[PET-OMat-S (machine-learned potential)] AgInSiS4 (No. 82): frequency of the lowest Γ-point optical mode (negative values denote imaginary frequencies) = 54.90 cm-1, Tr(κL)/3 at 300 K = 2.011 W/(m·K), 300 K lattice thermal conductivity (LTC) transverse to the c axis = 1.996 W/(m·K), c-axis lattice thermal conductivity at 300 K = 2.041 W/(m·K), orientation-averaged phonon thermal conductivity at 300 K for isotopically pure material = 2.027 W/(m·K)
[PBEsol] CdHg3TeSSe2 (Amm2): frequency of the lowest Γ-point optical mode (negative values denote imaginary frequencies) = 19.47 cm-1
[SOGGA] Cs3NaTe (No. 221): frequency of the lowest Γ-point optical mode (negative values denote imaginary frequencies) = 13.69 cm-1
[SOGGA] ordered Cd0.2Hg0.8Se0.6Te0.4 (No. 44), (001) plane strained biaxially by -0.8%: frequency of the lowest Γ-point optical mode (negative values denote imaginary frequencies) = 14.83 cm-1
[HSE06] Ta2W2MoN5 (P3m1): frequency of the lowest Γ-point optical mode (negative values denote imaginary frequencies) = 68.36 cm-1
[PET-MAD-S 1.6 (machine-learned potential)] In2YSi2 (No. 139): frequency of the lowest Γ-point optical mode (negative values denote imaginary frequencies) = -37.83 cm-1
[r2SCAN] chalcopyrite magnesium silicon arsenide, (110) plane strained biaxially by -3%: frequency of the lowest Γ-point optical mode (negative values denote imaginary frequencies) = 79.31 cm-1, Tr(κL)/3 at 300 K = 16.74 W/(m·K), 300 K lattice thermal conductivity (LTC) transverse to the c axis = 17.20 W/(m·K), c-axis lattice thermal conductivity at 300 K = 15.84 W/(m·K), orientation-averaged phonon thermal conductivity at 300 K for isotopically pure material = 16.95 W/(m·K)
[r2SCAN] Ga3AlAsSb3 (Cm), on the lattice of Ga3AlPSb3: frequency of the lowest Γ-point optical mode (negative values denote imaginary frequencies) = 48.79 cm-1
[r2SCAN] NbCr2 (Fd-3m), on the lattice of VCr2: frequency of the lowest Γ-point optical mode (negative values denote imaginary frequencies) = 230.5 cm-1
[r2SCAN] CuV2Te4 (No. 12): frequency of the lowest Γ-point optical mode (negative values denote imaginary frequencies) = 42.73 cm-1
[HSE06] PbB2GeO6 (No. 148): frequency of the lowest Γ-point optical mode (negative values denote imaginary frequencies) = 84.75 cm-1
[PBEsol] Ag4ZnCuAl2 (No. 65): frequency of the lowest Γ-point optical mode (negative values denote imaginary frequencies) = 18.21 cm-1
[PBEsol+D3] BBr3 (P63/m): frequency of the lowest Γ-point optical mode (negative values denote imaginary frequencies) = 36.85 cm-1
[r2SCAN] CsPb2F5 (No. 139), +1.6% uniaxial strain parallel to [100]: frequency of the lowest Γ-point optical mode (negative values denote imaginary frequencies) = 50.38 cm-1, average electronic part of the relative permittivity = 3.109, n_avg (long-wavelength limit, mean over directions) = 1.763
[r2SCAN] CsGaC2S6 (No. 148): frequency of the lowest Γ-point optical mode (negative values denote imaginary frequencies) = 31.44 cm-1
[HSE06] MgHfBi (No. 129): frequency of the lowest Γ-point optical mode (negative values denote imaginary frequencies) = 68.32 cm-1